A sheet of HfVSe4 was studied in PBEsol, where its magnetization M equals 0.19 μ_B/atom.
Within PET-OMAD-S (machine-learned potential), ZnPbSTe in R3m is found to have a bulk modulus K of 56 GPa.
NaTlSb<sub>2</sub>Te<sub>4</sub> in C2/m was studied in PET-OMAD-S (machine-learned potential), where its ΔE<sub>f</sub> equals -0.32 eV/atom.
T′-phase samarium cuprate was studied in MACE-MPA-0 (machine-learned potential), where its ΔE<sub>f</sub> equals -2.78 eV/atom.
LiInS<sub>2</sub> (lithium thioindate) in P3m1 was studied in PBEsol, where its lowest q = 0 optical phonon frequency ν<sub>opt</sub> (minus sign if imaginary) equals 54.63 cm-1.
Within PBEsol, Na<sub>4</sub>HgAs<sub>2</sub> in R-3m is found to have a second-order elastic constant C<sub>13</sub> of 9.29 GPa, a second-order elastic constant C<sub>33</sub> of 56.13 GPa, a second-order elastic constant C<sub>44</sub> of 5.21 GPa, a Poisson's ratio ν<sub>H</sub> in the Hill approximation of 0.291, an isotropic aggregate V<sub>P</sub> of 3.103 km s⁻¹ and a transverse acoustic velocity v<sub>T</sub> in polycrystalline form of 1.686 km s⁻¹.
HgZnSiSe<sub>2</sub>S<sub>2</sub> in P-4 (biaxially strained by +3% in the (110) plane) was studied in PBE+D3(BJ), where its hole eff. mass (directional harmonic avg.) equals 0.608 m0.
Pb<sub>2</sub>HfTiO<sub>6</sub> in P4mm was studied in GW (G0W0 from PBE), where its calculated direct gap E<sub>g</sub>,dir equals 3.537 eV.
TiCrN<sub>2</sub> in P-3m1 (P = 15 GPa) was studied in PBEsol (remark: doubtful), where its lattice parameter along the a axis equals 2.716 Å, its lattice parameter c equals 5.193 Å, its density equals 6.400 g/cm^3, its nearest-neighbor distance averaged over all atoms equals 2.018 Å and its mean distance between the chromium site and the 6 closest atoms equals 2.000 Å.
CdZn<sub>5</sub>Se<sub>3</sub>Te<sub>3</sub> in P3m1 was studied in HSEsol, where its calculated direct gap E<sub>g</sub>,dir equals 0.892 eV.
NaTiSSe in Pmm2 was studied in LDA, where its density equals 3.061 g/cm^3, its nearest-neighbor distance averaged over all atoms equals 2.425 Å, its lattice parameter along the a axis equals 3.876 Å, its unit-cell edge length b equals 3.920 Å, its lattice parameter c equals 6.494 Å and its mean distance between the sodium site and the 4 closest atoms equals 2.734 Å.
BaBiO<sub>3</sub> (barium bismuthate) in Pm-3m was studied in r²SCAN, where its density equals 7.821 g/cm^3, its nearest-neighbor distance averaged over all atoms equals 2.368 Å, its lattice parameter along the a axis equals 4.375 Å and its shortest Bi nearest-neighbor distance equals 2.187 Å. Experiment gives BaBiO3 (orthorhombic) a density of 7.88 g/cm³.